Computed values

DFT-r2SCAN run on eitelite Na2MgC2O6 finished: theoretical density = 2.77 g/cm³, ΔE vs. competing phases = -9 meV atom⁻¹, cohesive energy of the solid = 5.32 eV per atom [measured: density = 2.737 g/cm³ (eitelite)]